| formula | symmetry | system | method | result |
|---|---|---|---|---|
| 4H-silicon carbide | P63mc | C-site F paired with a Si vacancy defect, 4H structure, net charge -1, Cs-symmetric geometry | PBEsol at r²SCAN's lattice | interatomic distance d_F–Si from the defect F, averaged over 2 adjacent Si atoms 1.933 angstrom |
| Si (silicon) | - | F interstitial, charge state +1, C2 symmetry | PBEsol at r²SCAN's lattice | average F–Si bond length (2 bonds of the defect F, 64-site supercell, single k-point) 1.772 angstrom |